Calculated properties

compound & system & theory & remark & result \\
\hline
(Mg, Ta):ZrO$_{2}$, antipolar orthorhombic Pbca, Mg/(all cations) = 3.12%, Ta/(all cations) = 6.25% & stress-free, one quasi-random Zr29Ta2MgO64 cell & HSE06 on r2SCAN+rVV10 geometries & not checked against measurements & calculated bandgap (counting any defect levels) 5.2 eV \\
polar orthorhombic (Pca21) ZrO2 with Sr on 6.25% of the cation sites and Nb on 12.5% of the cation sites & stress-free, one quasi-random Zr26Nb4Sr2O64 cell & DFT-PBEsol & not checked against measurements & calculated bandgap (counting any defect levels) 3.1 eV \\
layered hexagonal GaN co-doped with 8.33 cat% Li and 16.7 cat% Hf, held flat & stress-free, one quasi-random Ga36Hf8Li4N48 cell & DFT-r2SCAN & the same calculation in HSE06 missed its lab check & calculated bandgap (counting any defect levels) 1.3 eV \\
layered hexagonal AlN co-doped with 16.7 cat% Zn and 16.7 cat% Zr, held flat & clamped to the wurtzite phase's (0001) plane at +3% biaxial strain, one quasi-random Al32Zn8Zr8N48 cell & HSE06 on r2SCAN+rVV10 geometries & this method missed its lab check & calculated bandgap (counting any defect levels) 1.6 eV \\
P21/c HfO$_{2}$ with Se substituting for 1.56% of the anions & stress-free, Hf32O63Se cell & DFT-PBEsol & not checked against measurements & calculated bandgap (counting any defect levels) 2.9 eV \\
pair of In$_{2}$S$_{3}$ monolayers isostructural with α-In$_{2}$Se$_{3}$ and stacked as AbBcA (lower, fourfold side down) and BaCcB (upper, fourfold side up) & at -4% biaxial strain, sites lettered from the bottom, anions in capitals & DFT (LDA) & not checked against measurements; a layer's own planes slip at some shifts, so it may keep its form only by symmetry & calculated bandgap 0.9 eV \\
flat-constrained layered hexagonal Al$_{0.67}$Sc$_{0.33}$N with 2.08% P substitution on the anion sublattice & stress-free, one quasi-random Al32Sc16PN47 cell & HSE06 on r2SCAN+rVV10 geometries & this method missed its lab check & calculated bandgap (counting any defect levels) 2.4 eV \\
europium-doped ZrO$_{2}$, antipolar orthorhombic phase (Pbca), 12.5% of cation sites doped, 3.12% of oxygen sites vacant as compensation & stress-free, one quasi-random Zr28Eu4O62 cell & HSE06 on r2SCAN+rVV10 geometries & not checked against measurements; 4f levels left out & calculated bandgap (counting any defect levels) 5.2 eV \\
an α-In2Se3-type monolayer of AlGaSeTe2 (Te-Al-Se-Ga-Te from the bottom) & relaxed from a polar start, fourfold metal below and sixfold above & DFT-PBEsol & not checked against measurements; the polar form is unstable; another form is lower than the polar one & calculated bandgap 0.5 eV \\
polar orthorhombic (Pca21) Hf0.5Zr0.5O2 with Er on 6.25% of the cation sites and compensating vacancies on 1.56% of the O sites & (111) film at +2% biaxial strain, one quasi-random Hf15Zr15Er2O63 cell, uniform polarization reversal through the tetragonal structure & HSE06 on r2SCAN+rVV10 geometries & 4f levels left out & calculated bandgap (at the transition state) 5.2 eV \\
antipolar Pbca polymorph of Hf$_{0.5}$Zr$_{0.5}$O$_{2}$ containing 3.12% lanthanum in its cation sublattice and 1.56% hydrogen in its anion sublattice & stress-free, one quasi-random Zr16Hf15LaO63H cell & HSE06 on r2SCAN+rVV10 geometries & not checked against measurements & calculated bandgap (counting any defect levels) 5.5 eV \\
zb-GaN with 2.08% As on the anion sublattice & stress-free, Ga48N47As cell & HSE06 on r2SCAN+rVV10 geometries & this method missed its lab check & calculated bandgap (counting any defect levels) 2.6 eV \\
Be-doped polar orthorhombic HfO$_{2}$ (Pca2₁) with Be on 3.12% of cation sites and charge-compensating vacancies on 1.56% of O sites & (111) film at 0% biaxial strain, one quasi-random Hf31BeO63 cell, uniform polarization reversal with oxygen crossing the cation planes, through Pbcm & HSE06 on r2SCAN+rVV10 geometries & - & calculated bandgap (at the transition state) 4.9 eV \\
o-ZrO$_{2}$ (Pca2_1) anion-codoped with N (3.12% of the anion sites) and Cl (3.12% of the anion sites) & stress-free, Zr32O60N2Cl2 cell, lowest unconstrained path found for polarization reversal in 32 formula units & HSE06 on r2SCAN+rVV10 geometries & - & calculated bandgap (at the transition state) 4.9 eV \\
Sc-doped polar orthorhombic ZrO$_{2}$ (Pca2₁) with Sc on 12.5% of cation sites and charge-compensating vacancies on 3.12% of O sites & (001) film at 0% biaxial strain, one quasi-random Zr28Sc4O62 cell, uniform polarization reversal with oxygen crossing the cation planes, through Pbcm & HSE06 on r2SCAN+rVV10 geometries & - & calculated bandgap (at the transition state) 4.6 eV \\
Li and Y co-doped wurtzite ZnO (8.33% and 8.33% of cation sites, respectively) & stress-free, one quasi-random Zn40Li4Y4O48 cell, uniform polarization reversal through the layered hexagonal structure & HSE06 on r2SCAN+rVV10 geometries & - & calculated bandgap (at the transition state) 2.6 eV \\
polar orthorhombic (Pca21) HfO$_{2}$ with La on 6.25% of the cation sites and compensating vacancies on 1.56% of the O sites, with the dopants filling adjacent cation planes in turn, normal to the polar phase's b axis & stress-free, Hf30La2O63 cell, lowest unconstrained path found for polarization reversal in 32 formula units & HSE06 on r2SCAN+rVV10 geometries & - & calculated bandgap (at the transition state) 5.6 eV \\
rutile TiO$_{2}$ with 2 Ti replaced by Sc and 1 oxygen vacancy in a supercell of 24 formula units & lowest arrangement found, stress-free, space group P1 & DD-PBE0 on r2SCAN+rVV10 geometries & not checked against measurements & calculated bandgap 3.4 eV \\
zinc-blende Al$_{0.75}$Sc$_{0.25}$N co-doped with 2.08% Hf on the cation sublattice and 2.08% C on the anion sublattice & stress-free, one quasi-random Al35Sc12HfCN47 cell & HSE06 on r2SCAN+rVV10 geometries & this method missed its lab check & calculated bandgap (counting any defect levels) 3.3 eV \\
ZrO$_{2}$ in the antipolar Pbca phase with Ca substituting on 3.12% of cation sites and O-site vacancies on 1.56% (compensating) plus 3.12% (uncompensated) of O sites & stress-free, one quasi-random Zr31CaO61 cell & HSE06 on r2SCAN+rVV10 geometries & not checked against measurements & calculated bandgap (counting any defect levels) 2.2 eV \\
bilayer of H-MoSeTe (Se-Mo-Te from the bottom) on H-MoSeTe (Te-Mo-Se from the bottom) in AbA BcB stacking & sites lettered from the bottom, anions in capitals & rev-vdW-DF2 & not checked against measurements & calculated bandgap 0.6 eV \\
polar orthorhombic (Pca21) ZrO2 & (101) film at +1% biaxial strain, uniform polarization reversal through the tetragonal structure & HSE06 on r2SCAN+rVV10 geometries & - & calculated bandgap (at the transition state) 5.8 eV \\
polar orthorhombic (Pca21) HfO$_{2}$ with Sr on 6.25% of the cation sites and Ta on 12.5% of the cation sites & stress-free, one quasi-random Hf26Ta4Sr2O64 cell & DFT-HSE06 & not checked against measurements & calculated bandgap (counting any defect levels) 5.3 eV \\
wz-ZnO alloyed with S at an anion fraction of 8.33% & stress-free, Zn48O44S4 cell & DFT (LDA) & the same calculation in HSE06 missed its lab check & calculated bandgap (counting any defect levels) 0.9 eV \\
charge-compensated Cr-doped tetragonal Hf$_{0.5}$Zr$_{0.5}$O$_{2}$ (P42/nmc) with Cr on 12.5% of cation sites and vacancies on 3.12% of O sites & stress-free, one quasi-random Hf14Zr14Cr4O62 cell & HSE06 on r2SCAN+rVV10 geometries & not checked against measurements; the tetragonal cell is distorted, and is tetragonal only on average & calculated bandgap (counting any defect levels) 4.0 eV \\
Ca-doped polar orthorhombic ZrO$_{2}$ (Pca2₁) with Ca on 6.25% of cation sites and charge-compensating vacancies on 3.12% of O sites & (001) film at +2% biaxial strain, one quasi-random Zr30Ca2O62 cell & DFT-r2SCAN & not checked against measurements; the polar phase is strongly distorted & calculated bandgap (counting any defect levels) 4.2 eV \\
Pca2₁ ZrO$_{2}$ with 6.25% Ce on the cation sites & clamped to the polar phase's (111) plane at +1% biaxial strain, in its own lowest orientation, one quasi-random Zr30Ce2O64 cell & HSE06 on r2SCAN+rVV10 geometries & not checked against measurements & calculated bandgap (counting any defect levels) 3.9 eV \\
Nd-doped wurtzite GaN with Nd on 33.3% of cation sites & stress-free, one quasi-random Ga32Nd16N48 cell & DFT-HSE06 & this method missed its lab check; 4f levels left out & calculated bandgap (counting any defect levels) 2.5 eV \\
Zn-doped polar orthorhombic Hf$_{0.5}$Zr$_{0.5}$O$_{2}$ (Pca2₁) with Zn on 3.12% of cation sites and charge-compensating vacancies on 1.56% of O sites & (111) film at +2% biaxial strain, one quasi-random Zr16Hf15ZnO63 cell & DFT-r2SCAN & not checked against measurements & calculated bandgap (counting any defect levels) 4.0 eV \\
antipolar orthorhombic (Pbca) Hf0.5Zr0.5O2 with Mg on 6.25% of the cation sites and compensating vacancies on 3.12% of the O sites & clamped to the polar phase's (001) plane at 0% biaxial strain, in its own lowest orientation, one quasi-random Hf15Zr15Mg2O62 cell & DFT-r2SCAN & not checked against measurements & calculated bandgap (counting any defect levels) 4.2 eV \\
180° domain wall on the (110) plane of Pca2_1 HfO$_{2}$ & with the tetragonal pattern reversed and the polar layers shifted by half a cell & HSE06 on r2SCAN+rVV10 geometries & not checked against measurements & calculated bandgap (of a single domain, on the supercell's k-mesh) 6.1 eV; calculated bandgap (with the walls, on the supercell's k-mesh) 5.5 eV; valence band maximum relative to that of a single domain 0.26 eV; ΔE$_{c}$ relative to a single domain -0.39 eV \\
NaCl-type ZnO with La on 12.5% of cation sites, compensated by 6.25% cation-site vacancies & stress-free, one quasi-random Zn39La6O48 cell & HSE06 on r2SCAN+rVV10 geometries & this method missed its lab check & calculated bandgap (counting any defect levels) 3.2 eV \\